DFT results

Compound	Case	Theory	Remark	Activation barrier relative to the adsorbed state [eV]	Apparent activation energy relative to the separated reactants [eV]
F-terminated amorphous HfO2 (6.7 F nm⁻²)	reaction Hf(NMe2)4 → Hf(NMe2)3* + NMe2* (Hf(NMe2)4 = tetrakis(dimethylamido)hafnium), 1.19 nm² surface unit cell	rev-vdW-DF2//r2SCAN+rVV10	r2SCAN+rVV10 missed its lab check on barriers; a lower path may exist; one patch of a glass that a learned potential made; the saddle may be that of another motion; the slab has a lower form	1.17	-1.13